First-principles data

BiInPCl in R3m, isolated sheet, 1-layer-thick film by PBE+D3(BJ) -> heat of formation -0.25 eV/atom
B<sub>2</sub>GaAl<sub>2</sub>P<sub>5</sub> in R3m by GGA-PBEsol -> mean atomic volume 16.7 A^3/atom